Calculations on a praseodymium substitutional on indium in ordered In₀.₁₂₅Ga₀.₈₇₅As (F4̄3m) (in the growth that favours it most) with r2SCAN with HSE06 band edges yield a formation energy with the Fermi level at midgap of 2.68 eV. With r2SCAN+rVV10 with HSE06 band edges, we obtain for the point defect v_S in rubidium sulfide (Rb2S2) (P-62m) (site 2e at 0 0 0.32, in the growth that favours it most) a formation energy with the Fermi level at midgap of 0.13 eV. Calculations on the point defect Li_Cd in Cu2CdSnSe2S2 (C2) (in the growth that favours it most) with r2SCAN with HSE06 band edges yield a formation energy with the Fermi level at midgap of 0.28 eV. With r2SCAN+rVV10 with HSE06 band edges, we obtain for Ba on Ag's site in BaAgSb (P63/mmc) (in the growth that favours it most) a formation energy with the Fermi level at midgap of 2.06 eV. With r2SCAN with HSE06 band edges, we obtain for the point defect F_O in TiGeO4 (Cmmm) (site 4h at 0.2 0 0.5, in the growth that favours it most) (remark: further charges may be stable) a formation energy with the Fermi level at midgap of -0.96 eV. With r2SCAN with HSE06 band edges, we obtain for the point defect Zr_Ho in holmium copper sulfide (HoCuS2) (Pnma) (in the growth that favours it most) (remark: further charges may be stable) a formation energy with the Fermi level at midgap of 0.48 eV. With r2SCAN+rVV10 with HSE06 band edges, we obtain for the point defect Li_Mg in magnesium mercury selenide (MgHg2Se3) (Imm2) (in the growth that favours it most) a formation energy with the Fermi level at midgap of 0.38 eV. Calculations on the point defect v_Sr in orthorhombic antiperovskite Sr3SiO (site 4c at 0.01 0.25 0.06, in the growth that favours it most) with r2SCAN+rVV10 with HSE06 band edges (remark: From another starting structure this defect rearranged the whole cell, so a lower form exists, its energies are upper limits, and its levels may be wrong) yield a formation energy with the Fermi level at midgap of 1.38 eV.